Computed values

Zr3NiRh2 (space group Cmmm); DFT (r2SCAN); field gradient Vzz (Ni) -1.71 ×10²¹ V/m²; field gradient's asymmetry (Ni) 0.52; quadrupole coupling size (Ni) 6.71 MHz; highest NQR line (Ni) 3.50 MHz; field gradient Vzz (Rh) -1.62 ×10²¹ V/m²; field gradient's asymmetry (Rh) 0.34
PbCuPuS3 (space group P21/m, #11); DFT (r2SCAN); hole mass (along a) 1.1 m_e; hole mass (along b) 3.6 m_e; hole mass (normal to the ab plane) 18 m_e